Simulation summary

ScMgCo₄B₄ (P4/mmm) was studied in r²SCAN, where its calculated density equals 5.86 g/cm³, its energy relative to competing phases equals 21 meV atom⁻¹, its crystal binding energy relative to isolated atoms equals 5.32 eV atom⁻¹ and its DOS(EF) equals 0.45 per eV per atom.